- Pt2GeSi (Pmma): r2SCAN cell volume per atom 15.3 Å³/atom